First-principles data

Formula	System	Method	Remark	Result
reaction Ti(NH3)Cp2* → TiCp2* + NH3* on N/Ti-terminated TiN(100)	-	harmonic transition-state theory on r2SCAN+rVV10//rev-vdW-DF2	the same calculation in rev-vdW-DF2 missed its lab check on barriers; the barrier may be far too high, as the path may not begin at the reactant's lowest pose	log10 kf(200 °C) in s⁻¹ 5.9; log10 kf(300 °C) in s⁻¹ 7.3; log10 kf(400 °C) in s⁻¹ 8.3; log10 kb (s⁻¹ per site, unit coverages) at 300 °C 6.4
the reaction CH3C(O)CC(CH)O* + O* → CH2C(O)CC(CH)O* + OH* on Mo(110)	-	harmonic transition-state theory on rev-vdW-DF2	this method missed its lab check on barriers	log10 of the forward rate coefficient in s⁻¹ per surface site at 200 °C, for unit coverages of the reactants -3.1; log10 of the forward rate coefficient in s⁻¹ per surface site at 300 °C, for unit coverages of the reactants -0.3; log10 of the forward rate coefficient in s⁻¹ per surface site at 400 °C, for unit coverages of the reactants 1.6; log10 kb (s⁻¹ per site, unit coverages) at 300 °C 9.2
transfer of the cyclo-C(CH2CH2)CHCHCHCHCH ligand from the Ru adatom of Ru(cyclo-C(CH2CH2)CHCHCHCHCH)* to the Ru(10-15) surface	-	harmonic transition-state theory on RPBE//rev-vdW-DF2	the barrier may be too low, as DFT didn't follow the whole path	log10 kf(200 °C) in s⁻¹ -1.4; log10 kf(300 °C) in s⁻¹ 1.0; log10 kf(400 °C) in s⁻¹ 2.7; log10 kb (s⁻¹ per site, unit coverages) at 300 °C 2.8
the reaction Al(CH3)3Cl* → Al(CH3)3* + Cl* on Al/Sc-terminated Al3Sc(111)	-	harmonic transition-state theory on r2SCAN+rVV10//rev-vdW-DF2	the same calculation in rev-vdW-DF2 missed its lab check on barriers; an adsorbate has partly split; the path may rise further; only an estimate, as no saddle converged	log10 kf(200 °C) in s⁻¹ 10.7; log10 kf(300 °C) in s⁻¹ 10.9; log10 kf(400 °C) in s⁻¹ 11.0
reaction of adsorbed Al(C2H5)3 with adsorbed TiBr4 to give adsorbed Al(C2H5)3Br and adsorbed TiBr3 on Al-terminated γ-TiAl(110)	-	harmonic transition-state theory on RPBE//rev-vdW-DF2	the saddle is only one stage's, and another may be higher; DFT didn't follow the whole path	log10 of the forward rate coefficient in s⁻¹ per surface site at 200 °C, for unit coverages of the reactants 10.2; log10 of the forward rate coefficient in s⁻¹ per surface site at 300 °C, for unit coverages of the reactants 10.9; log10 of the forward rate coefficient in s⁻¹ per surface site at 400 °C, for unit coverages of the reactants 11.4
CH2CHCH2(ads) → CH2CHCH(ads) + H(ads) on CoSi2(111) (Si termination, Si precoverage 16.1 nm⁻²)	1.12 nm² of surface per periodic cell	harmonic transition-state theory on optB88-vdW//rev-vdW-DF2	the same calculation in rev-vdW-DF2 missed its lab check on clean surfaces' barriers	log10 kf(200 °C) in s⁻¹ -0.1; log10 kf(300 °C) in s⁻¹ 2.4; log10 kf(400 °C) in s⁻¹ 4.2; log10 kb (s⁻¹ per site, unit coverages) at 300 °C 1.2
the reaction NiI2* → NiI* + I* on Al/Ni-terminated NiAl(110)	-	harmonic transition-state theory on r2SCAN+rVV10//rev-vdW-DF2	the same calculation in rev-vdW-DF2 missed its lab check on barriers	log10 kf(200 °C) in s⁻¹ 8.0; log10 kf(300 °C) in s⁻¹ 8.8; log10 kf(400 °C) in s⁻¹ 9.4; log10 kb (s⁻¹ per site, unit coverages) at 300 °C 10.7
cyclo[CH(SiH2)CHCHCHCH]* -> (Cp)* + SiH2* on Si-terminated NbSi2(10-12)	-	harmonic transition-state theory on optB88-vdW//rev-vdW-DF2	the same calculation in rev-vdW-DF2 missed its lab check on barriers	log10 kf(200 °C) in s⁻¹ 4.7; log10 kf(300 °C) in s⁻¹ 6.4; log10 kf(400 °C) in s⁻¹ 7.5; log10 kb (s⁻¹ per site, unit coverages) at 300 °C 7.2
the reaction Co(acac)* + H* → Co* + Hacac* on Co/Si-terminated CoSi(100)	Hacac: acetylacetone (enol), acac: acetylacetonate	harmonic transition-state theory on optB88-vdW//rev-vdW-DF2	the same calculation in rev-vdW-DF2 missed its lab check on barriers; the saddle is only one stage's, and another may be higher; DFT didn't follow the whole path	log10 of the forward rate coefficient in s⁻¹ per surface site at 200 °C, for unit coverages of the reactants -7.9; log10 of the forward rate coefficient in s⁻¹ per surface site at 300 °C, for unit coverages of the reactants -4.3; log10 of the forward rate coefficient in s⁻¹ per surface site at 400 °C, for unit coverages of the reactants -1.8; log10 kb (s⁻¹ per site, unit coverages) at 300 °C 3.6
reaction cyclo[CH2CH2CH2CHCH]* → cyclo[CH2CH2CHCHCH]* + H* on Si-terminated C49-TiSi2(021) (axes a < c < b)	-	harmonic transition-state theory on RPBE//rev-vdW-DF2	-	log10 kf(200 °C) in s⁻¹ 1.1; log10 kf(300 °C) in s⁻¹ 3.2; log10 kf(400 °C) in s⁻¹ 4.8; log10 kb (s⁻¹ per site, unit coverages) at 300 °C 6.7; log10 of the probability of reaction per surface impingement from the gas at 300 °C -13.0
the reaction SiH2Cl* → SiH2* + Cl* on Si-terminated Mo5Si3(110)	-	harmonic transition-state theory on r2SCAN+rVV10//rev-vdW-DF2	the same calculation in rev-vdW-DF2 missed its lab check on barriers	log10 kf(200 °C) in s⁻¹ 2.3; log10 kf(300 °C) in s⁻¹ 4.2; log10 kf(400 °C) in s⁻¹ 5.5; log10 kb (s⁻¹ per site, unit coverages) at 300 °C 3.1
the reaction CH3CO* → CH3* + CO* on Co(0001)	-	harmonic transition-state theory on optB88-vdW//rev-vdW-DF2	the same calculation in rev-vdW-DF2 missed its lab check on barriers	log10 kf(200 °C) in s⁻¹ 4.8; log10 kf(300 °C) in s⁻¹ 6.4; log10 kf(400 °C) in s⁻¹ 7.5; log10 kb (s⁻¹ per site, unit coverages) at 300 °C 0.4
loss of one I atom from adsorbed AlCl3I to the surface, forming AlCl3* and I*, on Al-terminated Al3Ta(110)	-	harmonic transition-state theory on rev-vdW-DF2	this method missed its lab check on barriers	log10 kf(200 °C) in s⁻¹ 6.8; log10 kf(300 °C) in s⁻¹ 7.8; log10 kf(400 °C) in s⁻¹ 8.4; log10 kb (s⁻¹ per site, unit coverages) at 300 °C -0.8
elementary step CH2C(O)O* + O* → CHC(O)O* + OH* on Rh(211)	-	harmonic transition-state theory on rev-vdW-DF2	this method missed its lab check on barriers	log10 of the forward rate coefficient in s⁻¹ per surface site at 200 °C, for unit coverages of the reactants -0.7; log10 of the forward rate coefficient in s⁻¹ per surface site at 300 °C, for unit coverages of the reactants 1.6; log10 of the forward rate coefficient in s⁻¹ per surface site at 400 °C, for unit coverages of the reactants 3.3; log10 kb (s⁻¹ per site, unit coverages) at 300 °C 0.7
the reaction WO2* → WO* + O* on Si-terminated tetragonal WSi2(112)	-	harmonic transition-state theory on rev-vdW-DF2	this method missed its lab check on barriers; the surface itself rearranges	log10 kf(200 °C) in s⁻¹ -1.3; log10 kf(300 °C) in s⁻¹ 1.3; log10 kf(400 °C) in s⁻¹ 3.2; log10 kb (s⁻¹ per site, unit coverages) at 300 °C 2.9
dissociation of adsorbed MoO2Cl2 into adsorbed MoOCl2 and O on Mo/N-terminated β-Mo2N(001)	-	harmonic transition-state theory on optB88-vdW//rev-vdW-DF2	the same calculation in rev-vdW-DF2 missed its lab check on barriers; it probably has a faster way to split	log10 kf(200 °C) in s⁻¹ -4.0; log10 kf(300 °C) in s⁻¹ -0.9; log10 kf(400 °C) in s⁻¹ 1.2; log10 kb (s⁻¹ per site, unit coverages) at 300 °C 7.5; log10 of the probability of reaction per surface impingement from the gas at 300 °C 0.0